Compound, Case, Functional, Remark, Result
Fm-3m YH2(111) on Pnma Cd2GeAs4(100), -, r2SCAN+rVV10, this method failed a lab check: work of separation, work of separation 1.62 J/m²
PbTiO3/SrSnO3 on SrSnO3(001), -, a dielectric-dependent hybrid + SOC, this method failed a lab check: barrier for electrons, electron barrier from the first layer into the second 0.177 eV
Be substituting for Ga at the Au(001)/GaAs(001) interface, 1.56×10¹⁴ per cm², DFT (r2SCAN), a nearly equal site gives another shift; an idealized interface; this method failed its lab check on Si and Ge, "energy relative to the main interface site (in place of Ga, in the interior of GaAs) 0.39 eV; energy relative to the main interface site (in place of Ga, in the seventh atomic layer of GaAs) 0.27 eV; energy relative to the main interface site (in place of Ga, in the third atomic layer of GaAs) 0.00 eV; energy relative to the main interface site (in place of Ga, in the first atomic layer of GaAs) 0.03 eV"
SnO₂ (110)/TiAl (101) interface, -, r2SCAN+rVV10 with HSE06 band edges, -, electron barrier -0.55 eV
"a-ZrO₂–crystalline Ni₃Pt interface, with 4.5 O/nm² at the interface", -, r2SCAN with HSE06 band edges, a learned potential made the glass; doubtful, hole barrier 2.33 eV
F4̄3m GaN (110) deposited on Pnma SrZnO₂ (001), -, r2SCAN+rVV10 with HSE06 band edges, -, valence offset (film less substrate) 0.74 eV; conduction offset (film less substrate) -0.12 eV
film of Pnma LaScO₃ (100) on Fm3̄m Pd (110), -, r2SCAN+rVV10, this method missed its lab check, electronic permittivity of the film along the normal 4.65
Cmcm ScSi(010) on P4mm BaTiO3(110), -, r2SCAN+rVV10, this method failed a lab check: work of separation, work of separation 1.57 J/m²
CaZrO3/SrHfO3 on CaZrO3(001), -, a dielectric-dependent hybrid + SOC, this method failed a lab check: barrier for electrons, electron barrier from the first layer into the second 0.126 eV
"a-Al₂O₃–largely disordered Sr interface, with 7 O/nm² at the interface", -, DFT (r2SCAN), a learned potential made the glass, work function of the parted electrode 2.715 eV
film of Pnma PtSi (100) on I4mm Pb₂ZrTiO₆ (110) [perovskite (100)], -, r2SCAN+rVV10, -, shortest distance across 1.67 Å; interface dipole 1.90 eV
film of P2₁/m HfTe₃ (001) on P3̄m1 HfS₂ (0001), -, r2SCAN+rVV10, this method failed a lab check: work of separation, work of separation 0.28 J/m²